According to r2SCAN, an H atom (neighbours Zn at 1.74 Å (which has 3 O), In at 1.89 Å (4 O); nearest O at 2.75 and 2.80 Å) at an O vacancy holding two H (charge +2; as one H on metal and a hydroxyl; the missing O was bonded to 2 In, 1 Ga and 1 Zn; nearest metals In at 2.0 Å, Zn at 2.1 Å, Ga at 2.3 Å, In at 2.8 Å and Zn at 3.2 Å) in amorphous InGaZnO₄ (remark: such values missed their lab check, which had only other elements; a learned potential made the glass) has a quadrupole coupling C_Q of ²H of 0.048 MHz and a field-gradient asymmetry η of 0.50.